{"formula": "Ca-Th-Ni compound CaThNi4", "sg": "P6/mmm", "xc": "r²SCAN", "calculated density [g/cc]": 7.72, "formation energy ΔEcp relative to the most competing phases [meV atom⁻¹]": 75, "cohesive energy (E_coh) [eV/atom]": 4.67, "total DOS at the Fermi energy [per eV per atom]": 0.43}
{"formula": "BeGa2I4 (beryllium gallium iodide)", "sg": "P2_1/c", "xc": "r²SCAN+rVV10", "calculated density [g/cc]": 4.59, "cohesive energy (E_coh) [eV/atom]": 2.68}
{"formula": "W-Ir compound WIr2", "sg": "Cm", "xc": "LDA", "calculated density [g/cc]": 22.12, "total DOS at the Fermi energy [per eV per atom]": 0.55}
{"formula": "Mg2NiBeSi2 (magnesium nickel beryllium silicide)", "sg": "Pmn2_1", "xc": "r²SCAN", "calculated density [g/cc]": 3.35, "cohesive energy (E_coh) [eV/atom]": 3.73, "total DOS at the Fermi energy [per eV per atom]": 0.348}
{"formula": "PbI2", "sg": "P63/mmc", "lab value": "PbI2 (P-3m1): density 6.12 g/cm³, cohesive energy 2.02 eV per atom (heats of formation)", "xc": "r²SCAN+rVV10", "calculated density [g/cc]": 6.14, "formation energy ΔEcp relative to the most competing phases [meV atom⁻¹]": 81, "cohesive energy (E_coh) [eV/atom]": 2.65}
{"formula": "Lu-In compound Lu2In", "sg": "P6_3/mmc", "xc": "PBE", "calculated density [g/cc]": 9.72, "formation energy ΔEcp relative to the most competing phases [meV atom⁻¹]": -21, "cohesive energy (E_coh) [eV/atom]": 3.87, "total DOS at the Fermi energy [per eV per atom]": 1.08}
{"formula": "La6Ni8H (lanthanum nickel hydride)", "sg": "C2", "case": "spin polarisation off", "xc": "r²SCAN", "calculated density [g/cc]": 7.09, "cohesive energy (E_coh) [eV/atom]": 4.49, "total DOS at the Fermi energy [per eV per atom]": 0.859}
{"formula": "EuScF5 (europium scandium fluoride)", "sg": "Immm", "xc": "r²SCAN", "calculated density [g/cc]": 3.95, "cohesive energy (E_coh) [eV/atom]": 5.65}
{"formula": "Pa-Ru compound PaRu", "sg": "Pm-3m", "xc": "PBE", "calculated density [g/cc]": 13.78, "cohesive energy (E_coh) [eV/atom]": 7.19, "total DOS at the Fermi energy [per eV per atom]": 1.69}
{"formula": "Li-Ti-Os-Rh compound Li2Ti4Os2Rh3", "sg": "I4/mmm", "xc": "r²SCAN+rVV10", "calculated density [g/cc]": 9.38, "cohesive energy (E_coh) [eV/atom]": 5.89, "total DOS at the Fermi energy [per eV per atom]": 0.46}
{"formula": "ZrRuSi", "sg": "Pnma", "xc": "PBEsol", "calculated density [g/cc]": 7.72, "total DOS at the Fermi energy [per eV per atom]": 0.44}
{"formula": "Ti5N6 (titanium nitride)", "sg": "C2/m", "xc": "r²SCAN", "calculated density [g/cc]": 4.86, "cohesive energy (E_coh) [eV/atom]": 6.53, "total DOS at the Fermi energy [per eV per atom]": 0.29}
{"formula": "Li-Ca compound LiCa", "sg": "Pm-3m", "xc": "r²SCAN+rVV10", "calculated density [g/cc]": 1.22, "cohesive energy (E_coh) [eV/atom]": 1.91, "total DOS at the Fermi energy [per eV per atom]": 0.818}
{"formula": "CsZnSnF5", "sg": "P-1", "xc": "r²SCAN", "calculated density [g/cc]": 4.63, "formation energy ΔEcp relative to the most competing phases [meV atom⁻¹]": 50, "cohesive energy (E_coh) [eV/atom]": 3.84}
{"formula": "ZrGe2", "sg": "Cmcm", "xc": "r²SCAN", "calculated density [g/cc]": 7.17, "formation energy ΔEcp relative to the most competing phases [meV atom⁻¹]": -43, "cohesive energy (E_coh) [eV/atom]": 5.11, "total DOS at the Fermi energy [per eV per atom]": 0.26}
{"formula": "MgZn2N2 (magnesium zinc nitride)", "sg": "C2/c", "xc": "r²SCAN", "calculated density [g/cc]": 5.32, "cohesive energy (E_coh) [eV/atom]": 3.14}